PBE0 gives copper niobate [#12] (remark: not the ground state) a largest local magnetic moment (spin contribution) of 0.788 μB.
r²SCAN gives YNiGe [P63/mmc] a volume per atom of 18.3 Å³ per atom.
r²SCAN gives PbMoF6 [P312] a harmonic mean of the directional hole effective masses of 2.290 m_e, a largest local magnetic moment (spin contribution) of 1.714 μB and an energy relative to the R3̄m phase of -16.18 meV per atom.
r²SCAN+rVV10 predicts that Se6 Ta1 Ti1 Zr1 [#156] has an a-axis length of 3.609 Å, a c lattice constant of 18.48 Å, a calculated density of 6.321 g/cm³, an average nearest-neighbor distance of 2.612 Å, a smallest first-neighbour distance of tantalum of 2.616 Å and a first-shell Ta bond distance (max.) of 2.617 Å.
LDA gives Fe3 Pt1 [#123] a DOS within ~0.2 eV of EF of 1.079 states/eV per atom, a ⟨vF⟩ of 2.405 10⁵ m/s, a spin polarization P close to the Fermi level of -45.85 %, a largest local magnetic moment (spin contribution) of 2.697 μB and an energy relative to the P2/m phase of -29.63 meV per atom. Measurements on Fe3 Pt1 (ordered fcc, Pm-3m) find an ordered moment of 2.7 μB (for Fe).
rev-vdW-DF2 gives Ga5 In1 Se3 Te3 [#8] (+0.5% equibiaxial strain in (001)) a volume per atom of 29.0 Å³ per atom.
r²SCAN gives BaPbHf2O6 [Pmm2] a volume per atom of 14.3 Å³ per atom.
GGA-PBEsol predicts that Mg2 S5 Te1 Zn4 [#143] has a ΔHf of -0.93 eV per atom.
SCAN predicts that potassium lead tribromide [#167] has a calculated band gap of 2.62 eV.
evGW@r²SCAN gives germanium disulfide [#14] a calculated band gap of 4.13 eV. Measurements on GeS2 (amorphous) find an optical gap of 3.07 eV.
r²SCAN predicts that Al3 As5 In4 Sb2 [#160] (-2.4% equibiaxial strain in (101̄0)) has an E_strain of 11.67 meV per atom and a mean in-plane stress σ∥ (positive = tensile) of -2.877 GPa.
HSE gives sodium chromium disulfide [#164] (fixed NaRhS₂ cell) a calculated band gap of 2.43 eV.
r²SCAN+rVV10 gives magnesium zirconate [#99] a volume per atom of 14.0 Å³ per atom.
r²SCAN predicts that CoPt7 [Fm-3m] (+1% biaxial strain in the (001) plane) (remark: doubtful) has a DOS within ~0.2 eV of EF of 0.974 states/eV per atom.
r²SCAN predicts that CrSbO4 [Cmmm] has a volume per atom of 10.8 Å³ per atom.
WC gives MgCd2Te3 [P3m1] a harmonic mean of the directional hole effective masses of 0.215 m_e.